compound  symmetry  method  theoretical bandgap [eV]
FrV2Cl8  #12  r²SCAN+U+rVV10  0.00
La4In3Si  #25  r²SCAN  0.00
HfPdSi  P-62m  HSE  0.00
TlMnAs3S6  P31c  HSE  2.48